Computed values

rev-vdW-DF2 gives (CH3)3SiCl* on an otherwise adsorbate-free Nb(110) facet (coverage 0.81 per nm², reacted: split into SiC3H9 (on Nb) and Cl (on Nb), 1 Si-Cl bond opened) (remark: the same calculation in r2SCAN+rVV10 missed its lab check; other products may be lower) a reactive adsorption energy from the gas (negative if exothermic) of -2.54 eV.
harmonic transition-state theory on r2SCAN+rVV10//rev-vdW-DF2 gives the reaction Rh(cod)(Cp)* → Rh(Cp)* + cod* on Rh(211) precovered with 1.1 (Cp) per nm² (1.78 nm² cell, cod: 1,5-cyclooctadiene) (remark: the same calculation in rev-vdW-DF2 missed its lab check on clean surfaces' barriers; an adsorbate's ring lies on the surface, and has nearly left its metal; DFT didn't follow the whole path; the slab's lower magnetic state isn't used; may be too fast, as any rise to the separated fragments isn't counted) a log10 of the forward rate constant in s⁻¹ (200 °C) of 6.7, a log10 of the forward rate constant in s⁻¹ (300 °C) of 8.0 and a log10 of the forward rate constant in s⁻¹ (400 °C) of 8.9.
r2SCAN on HSE06 geometries predicts that an In substitutional on Zr in m-ZrO2 (charge +1, spin 1, about C1 symmetry, nucleus: O with 3 Zr at 2.04 to 2.22 Å, 2.84 Å from the atom with the most spin) (remark: a lower, rearranged state exists; in a test radical the isotropic part was over 25% off the all-electron value) has an isotropic ¹⁷O hyperfine coupling a of -4.00 MHz and an axial ¹⁷O hyperfine coupling b (A∥ = a + 2b) of -3.99 MHz.
PBEsol on HSE06 geometries gives a N interstitial defect in ZnO (charge 0, spin 1/2, about Cs symmetry, nucleus: N with 1 O at 1.36 Å and 2 Zn at 1.93 to 1.94 Å, part of the defect and with the most spin) an isotropic ¹⁴N hyperfine coupling a of 20.5 MHz, an axial ¹⁴N hyperfine coupling b (A∥ = a + 2b) of 33.8 MHz, a quadrupole coupling eQVzz/h of ¹⁴N of -5.11 MHz and a net spin on the atom (in its Voronoi cell) of 0.673 electrons.
ωB97M-V/C-PCM//B3LYP-D4 predicts that HF2⁻ attack on cluster-modeled low-k organosilicate (Si(OH)3-CH3) in water with Si-C bond rupture (4 extra explicit H2O, [etchant] = 1 M, direct, adduct-free alternative to the lowest pathway found) (remark: this method missed its lab check) has a Gibbs energy barrier at 25 °C (largest rise from the reactants or any minimum reached first) of 164.6 kJ/mol.
DFT-HSE06 gives a C substitutional on Al in Ga3AlP4 [P-43m] (alloy with an ordered atomic arrangement) a distance from the C atom to its nearest neighbour, P (charge +1) of 1.98 Å, a displacement of the C atom from the lattice site (charge +1) of 0.02 Å, a distance from the C atom to its nearest neighbour, P (charge -1) of 1.83 Å and a displacement of the C atom from the lattice site (charge -1) of 0.78 Å.
DFT-HSE06 gives an O vacancy near the interface of amorphous HfO2 on amorphous SiO2 (2.7 Å into the amorphous HfO2 from interface 1) (remark: one site in one model; includes a wider rearrangement of the stack; a lower structure may be missing; this method missed its lab check) a transition level above valence band of amorphous HfO2 (+2/+1) of 4.07 eV.
DFT-r2SCAN gives an In atom (bonded to 6 O; 3.21 Å from the defect) at interstitial H (charge -1; as a hydroxyl; nearest metals Ga at 2.5 Å, In at 2.7 Å, In at 2.8 Å, In at 3.2 Å and Ga at 3.2 Å) in a-In–Ga–Zn–O with cation ratio In:Ga:Zn = 1:4:1 (remark: not checked against measurements; a learned potential made the glass; metals trap two of the electrons, and in HSE06 such forms are almost never as stable as charge +1; without the cell's charged background, about 0.2 eV higher per unit of positive charge; with the core hole its sign may differ) an initial-state In 1s binding-energy shift (relative to its element's mean in the defect-free film) of 0.12 eV and an initial-state In 1s binding-energy shift (relative to the same atom without the defect) of 0.11 eV.
rev-vdW-DF2//r2SCAN+rVV10 gives the reaction PH2* + H* → PH* + H2(g) (elimination from an adsorbed fragment; the group's H leaves with the other site's H, and its P atom bonds to that site) at two bonded surface atoms (Ga-PH2 and As-H) on otherwise uncovered (110) surface of GaAs (in-plane supercell area 1.35 nm²) (remark: not checked against measurements) a reaction energy (to the separated products) of 0.64 eV, a reaction energy (to the adsorbed products, before desorption) of 0.59 eV and a desorption energy of the gaseous product of 0.05 eV.
r2SCAN+rVV10 gives one Kr atom in amorphous Si:H at 10 at.% H concentration (cell composition H12Si108) (remark: not checked against measurements; a learned potential made the glass) a solution energy at the lowest site (from the free gas, negative if bound, median over 5 cells) of 0.19 eV and a solution energy at the lowest site with zero-point energy (from the free gas, negative if bound, median over 5 cells) of 0.20 eV.
DFT-r2SCAN predicts that a P substitutional on S in cubic ZnS (defect charge of -1) has a Bader charge of Zn (mean over 4 atoms 2.3 Å from the defect's centre) of 0.81 e and a Bader charge of S (mean over 12 atoms 3.8 Å from the defect's centre) of -0.94 e.
harmonic transition-state theory on optB88-vdW//rev-vdW-DF2 predicts that the reaction Ta(N(CH3)2)4(NH)* + H* → Ta(N(CH3)2)3(NH)* + HN(CH3)2* on N-terminated ε-TaN(10-11) (remark: the same calculation in rev-vdW-DF2 missed its lab check on barriers) has a log10 of the forward rate constant in s⁻¹ (200 °C, per site at unit coverages) of -11.2, a log10 of the forward rate constant in s⁻¹ (300 °C, per site at unit coverages) of -7.0, a log10 of the forward rate constant in s⁻¹ (400 °C, per site at unit coverages) of -4.0 and a log10 of the backward rate constant in s⁻¹ (300 °C, per site at unit coverages) of -17.3.
PBEsol ΔSCF on r2SCAN+rVV10 geometries predicts that a Sb atom (bonded to 3 Cu of the surface) of reacted SbBr3 (split into Sb (on Cu) and 3 × Br (on Cu)) on clean Cu(111) surface (surface coverage 1.14 nm⁻²) (remark: not checked against measurements; other products may be lower) has a core-level Sb 3d5/2 binding-energy shift (relative to Sb bonded to 3 Br in gaseous SbBr3, after adding the adsorbate-free surface's work function) of -5.06 eV.
DFT-r2SCAN gives a Si substitutional on Hf next to an Y substitutional on Hf in baddeleyite-type HfO2 (defect charge of -1) a Bader charge of O (one atom 4.1 Å from the defect's centre) of -1.30 e, a Bader charge of O (one atom 4.3 Å from the defect's centre) of -1.35 e, a Bader charge of Hf (one atom 4.6 Å from the defect's centre) of 2.64 e and a Bader charge of Hf (one atom 4.7 Å from the defect's centre) of 2.64 e.
r2SCAN ΔSCF predicts that a Se substitutional on P next to a H interstitial defect in InP (charge 0, atom: Se with 4 In at 2.68 to 3.13 Å, part of the defect) (remark: such values missed their lab check, which had only other elements; one k-point can split like atoms by about 0.3 eV) has a core-level Se 3d binding-energy shift (relative to Se on P's site at charge +1) of -0.51 eV, an initial-state part of the Se 3d shift (relative to Se on P's site at charge +1) of -0.51 eV and a final-state (screening) part of the Se 3d shift (relative to Se on P's site at charge +1) of 0.00 eV.
HSE06 ΔSCF on r2SCAN+rVV10 geometries gives a Zn atom (bonded to 2 C, and to O of the surface) of intact adsorbed ZnEt2 on amorphous InGaZnO4 with 6.9 OH groups/nm² (surface coverage 0.43 nm⁻²) (remark: its lab check passed, but had no case like this; one small patch, and a learned potential made the glass; the surface is metastable, as it has a lower form; its calibration, in a metal, may not carry over) a core-level Zn 2p3/2 binding energy (from the vacuum level of the adsorbate-free surface, calibrated to one measured line) of 1026.47 eV.